DFT results

At the PBEsol+SOC level, monoclinic Ir4Al2InSn3 (Pm) (remark: doubtful: it includes the strain energy of another functional's geometry) shows an energy of mixing ΔE_mix (reference states: Ir4In3Sn3 and Ir4Al3Sn3, both in space group P2/m) of -4.226 meV atom⁻¹.